Computed values

With DFT (r2SCAN), we obtain for AlNi₂Cu₅ in C2/m, monoclinic (external pressure of 15 GPa) a lattice parameter a of 7.912 angstrom, a unit-cell edge length b of 3.455 angstrom, a c-axis lattice parameter of 6.903 angstrom, a ρ of 9.041 g/cc, an average nearest-neighbor distance ⟨dNN⟩ of 2.431 angstrom and a shortest Al–X distance (X in the first shell) of 2.426 angstrom. With hybrid DFT (HSE06), we obtain for CsB3S5 in P1 (-1.5% uniaxial strain along [100]) a lattice parameter a of 5.406 angstrom, a unit-cell edge length b of 6.071 angstrom, a c-axis lattice parameter of 7.200 angstrom, a ρ of 2.503 g/cc, an average nearest-neighbor distance ⟨dNN⟩ of 2.005 angstrom and a shortest Cs–X distance (X in the first shell) of 3.558 angstrom. Calculations on Sc5Co in C2/m (+0.5% biaxial strain in the (001) plane) with DFT (r2SCAN) yield a lattice parameter a of 11.14 angstrom, a unit-cell edge length b of 3.294 angstrom, a c-axis lattice parameter of 7.660 angstrom, a ρ of 3.614 g/cc, an average nearest-neighbor distance ⟨dNN⟩ of 2.772 angstrom and a shortest Co–X distance (X in the first shell) of 2.623 angstrom. Calculations on InSbSeTe2 in R3m (at 4 GPa) with r2SCAN+D3(BJ) yield a lattice parameter a of 4.103 angstrom, a c-axis lattice parameter of 28.21 angstrom, a ρ of 6.912 g/cc, an average nearest-neighbor distance ⟨dNN⟩ of 2.879 angstrom, a shortest Te–X distance (X in the first shell) of 2.836 angstrom and a longest Te bond length in the first coordination shell of 2.923 angstrom.